Computed values

r2SCAN run on VPt8 (I4/mmm) (remark: the magnetic order is undecided) finished: largest atomic moment = 0.58 μB, magnetisation = 0.01 T, size of the spin polarisation at Fermi level = 13 %, lead of parallel spins over the best other order = 2 meV per magnetic atom
r2SCAN run on Au2 Co5 Ga2 (I4/mmm, no. 139) finished: volume = 13.1 Å³ per atom
vdW-DF-cx run on 3R-TaS₂ finished: formation energy = -1.13 eV per atom [measured: TaS2 (phase not stated): formation enthalpy = -354 kJ/mol (298.15 K)]
r2SCAN+rVV10 run on Ca10 O25 V6 (P-6, no. 174) finished: net magnetic moment = 0.00 μB per atom
r2SCAN+U run on Cs2 Cu1 F6 Rb1 (Fm-3m, no. 225) finished: bulk modulus = 39 GPa
the study of a defect (r2SCAN, against HSE06's band edges) run on Be1 Cd3 O4 (Pmn2₁, no. 31), H interstitial defect finished: defect's formation energy in mid-gap, under the growth that favours it = -0.42 eV
r2SCAN+rVV10 run on SrYSi2Te6 (R3) finished: formation energy = -0.79 eV per atom
derived from HSE06, and from the study of doping limits (r2SCAN+rVV10, against HSE06's band edges) run on Be4PTe2I (I-42m) finished: span between the two doping limits = 0.49 eV
r2SCAN run on GaMo3Se3 (P-3) finished: formation energy = -0.44 eV per atom
r2SCAN+rVV10 run on Ag1 Pt2 S2 Se1 (0 0 1) surface (C2/m, no. 12) finished: ionization potential = 5.17 eV
r2SCAN run on La5Sc (Cmcm), (001) surface (remark: on the La2Sc side of (001), next to La and Sc) finished: energy of CH4's fragments side by side in r2SCAN = -1.26 eV
r2SCAN+rVV10 run on GaAlSb2 (Pmn21), (110) surface finished: surface energy = 0.83 J/m²
r2SCAN run on NbFe2Ni8Ga5 (P4/mmm) finished: formation energy = -0.27 eV per atom
r2SCAN run on Co1 Ir3 Tc6 (P2₁/m, no. 11) finished: volume = 13.8 Å³ per atom
HSE06 run on Be1 O4 Rh2 (Pnma, no. 62) finished: calculated least direct gap = 3.00 eV, density = 6.68 g/cm³, energy above competing phases = 70 meV/atom
r2SCAN+rVV10 run on cubic RuTe₂ (1 0 0) surface finished: ionization potential = 5.08 eV